Simulation summary

- rhombohedral Ge3Si3N8 (R3), -1.6% (0001) biaxial strain: DFT (LDA) mean atomic volume 10 Å3/atom
- Ba2SrO3 (P-3m1), at 2 GPa: PW91 theoretical minimum direct band gap 2.397 eV
- orthorhombic HfTi3O8 (Cmmm), +4.5% (010) biaxial strain: DFT-PBE harmonic average of the effective mass of holes over crystal directions 2.518 m0, E(ε) − E(0) 70.63 meV/atom, average in-plane stress (tensile positive) 20.71 GPa
- Zr2V3N5 (R-3m), on the lattice of Zr2Nb3N5: DFT-PBE (remark: doubtful) mean NN distance 2.229 Å, average V-site bond length (6 nearest neighbors) 2.200 Å
- monoclinic Ge2Bi2Te5 (Cm), +1.5% [100] uniaxial strain: DFT (LDA) theoretical minimum direct band gap 0.409 eV
- hexagonal Pb5HgTe6 (P-6m2): DFT-PBE mean atomic volume 42 Å3/atom
- monoclinic AlInGa4P4As2 (Cm), +2% (100) biaxial strain, out-of-plane dimension fixed: DFT (r2SCAN) electron band mass 0.10 m0
- TiCrSe2 (P-3m1): DFT-PBE (remark: doubtful) cell parameter a 3.673 Å